crystal	space group	case	theory	remark	result
Au5Ag4In3	Cm	neutral V_In defect (next to 3 Ag, 5 Au and 4 In), 36-atom cell	v2-sregTM	-	near-Fermi-level density of states (DOS, window half-width ≈ 0.4 eV) 0.280 states/eV per atom
RuAgSn4	Fmmm	neutral Ru_i defect, 24-atom cell	revTPSS	-	near-Fermi-level density of states (DOS, window half-width ≈ 0.4 eV) 0.357 states/eV per atom
Cu4In3Sn3BiSb	Pm	-	PBEsol	-	near-Fermi-level density of states (DOS, window half-width ≈ 0.4 eV) 0.374 states/eV per atom; E_mix (ref. Cu4In3Sn3Sb2 and Cu4In3Sn3Bi2, both R3m) -0.500 meV per atom
Sc3In5	Cmmm	-	LDA	-	near-Fermi-level density of states (DOS, window half-width ≈ 0.4 eV) 0.656 states/eV per atom
Sc2Ti2Ni8AlGa3	Cm	-	r2SCAN	-	near-Fermi-level density of states (DOS, window half-width ≈ 0.4 eV) 0.659 states/eV per atom; E_mix (ref. ScTiNi4Al2 and ScTiNi4Ga2, both P-6m2) -0.413 meV per atom
Hf3NbAl8	R3m	neutral V_Al defect (site 2 of 4), 48-atom cell	PBEsol	-	near-Fermi-level density of states (DOS, window half-width ≈ 0.4 eV) 0.374 states/eV per atom
TiMnGaC	P-6m2	-	SCAN+rVV10	-	near-Fermi-level density of states (DOS, window half-width ≈ 0.4 eV) 0.602 states/eV per atom; electron spin polarization in an energy window around EF 0.34 %; maximum spin magnetic moment on a single atom 2.336 μB
W2IrCo	P4/mmm	neutral V_Ir defect, 32-atom cell	PBEsol	-	near-Fermi-level density of states (DOS, window half-width ≈ 0.4 eV) 0.746 states/eV per atom
MnCo2Al	Fm-3m	V substituting for Mn, 1 in 8	r2SCAN	doubtful	near-Fermi-level density of states (DOS, window half-width ≈ 0.4 eV) 0.607 states/eV per atom; electron spin polarization in an energy window around EF 30.79 %; total magnetic moment per cell 30.49 μB; maximum spin magnetic moment on a single atom 3.032 μB
Sr5Au2Ag	Fmmm	In substituting for Au (site 2 of 2), 1 in 8	PBEsol	-	near-Fermi-level density of states (DOS, window half-width ≈ 0.4 eV) 0.721 states/eV per atom
YSc7	Fm-3m	La_Y defect, 1 in 4	TM	-	near-Fermi-level density of states (DOS, window half-width ≈ 0.4 eV) 1.809 states/eV per atom
ScPd14Zn	P4/mmm	-	TM	-	near-Fermi-level density of states (DOS, window half-width ≈ 0.4 eV) 1.077 states/eV per atom